{"formula": "monoclinic Ga3 Gd1 O6", "sg": "C2/m, No. 12", "xc": "HSE", "remark": "doubtful: the cell and its end members may not have kept one structure", "excess enthalpy over a mechanical mixture of C2/m Ga₂O₃ and C2/m Gd₂O₃ [meV/atom]": 68.67}